When a neutral vacant strontium site in monoclinic Ge1 Se3 Sr1 (space group C2/m, #12) (supercell size: 30 atoms) is calculated with AM05 (remark: doubtful: the moment doesn't fit the electron count, so bands are partly filled on this k-mesh), the theoretical widest gap near the Fermi level is 1.094 eV and the theoretical gap between filled and empty levels is 0.000 eV. We ran HSE06 on a neutral H interstitial in SrCa2CuF8 (space group P-1) (36-atom cell) (remark: doubtful) and found that its theoretical widest gap near the Fermi level is 3.054 eV.